{"formula": "HgZn₃S₂Se₂", "sg": "#6", "case": "uniaxial [100] strain of +1%", "xc": "MACE-MPA-0 (machine-learned potential)", "lowest optical phonon at the zone centre (negative if imaginary) [cm⁻¹]": 31.63}
{"formula": "Ca2Pd3Si", "sg": "R-3m", "xc": "SCAN", "volume [Å³ per atom]": 17.9}
{"formula": "Ir₃Au", "sg": "#166", "case": "+1% (0001) biaxial strain", "xc": "DFT-r2SCAN", "lowest optical phonon at the zone centre (negative if imaginary) [cm⁻¹]": 60.39}
{"formula": "barium hafnium sulfide", "sg": "#12", "xc": "DFT-r2SCAN", "formation energy [eV per atom]": -2.12}
{"formula": "W₃Se₂Te₄", "sg": "#187", "case": "uniaxial [0001] strain of -0.8%", "xc": "r2SCAN+rVV10", "energy relative to the unstrained cell [meV/atom]": 0.209, "uniaxial stress, positive in tension [GPa]": -0.347}
{"formula": "TiFeTe", "sg": "#216", "xc": "DFT-PBEsol", "lowest optical phonon at the zone centre (negative if imaginary) [cm⁻¹]": 236.8, "mean electronic relative permittivity": 20.72, "mean lattice thermal conductivity at 300 K [W/(m K)]": 25.38, "mean lattice thermal conductivity at 300 K with a single isotope of each element [W/(m K)]": 26.86, "long-wavelength refractive index (mean over directions)": 4.552, "birefringence (extraordinary less ordinary index)": 0.000}
{"formula": "CdZnS₂", "sg": "#160", "xc": "DFT-HSE06", "computed smallest direct gap [eV]": 2.392}
{"formula": "Li₂InGaO₄", "sg": "#82", "xc": "MACE-MPA-0 (machine-learned potential)", "volume [Å³ per atom]": 12.4}
{"formula": "LiGaSSe", "sg": "I212121", "case": "-3% biaxial strain in the (010) plane", "xc": "HSE06+BSE", "refractive index at 589 nm with excitons": 2.577}
{"formula": "Be2Mg2SeTe3", "sg": "R3m", "xc": "DFT-PBEsol", "computed band gap [eV]": 1.80}
{"formula": "MgAuGa", "sg": "#216", "xc": "DFT (LDA)", "computed band gap [eV]": 0.00}
{"formula": "ZnBeSe₂", "sg": "#122", "case": "+3% [110]/[001] shear strain", "xc": "DFT-r2SCAN", "energy relative to the unstrained cell [meV/atom]": 2.982, "shear stress [GPa]": 1.611}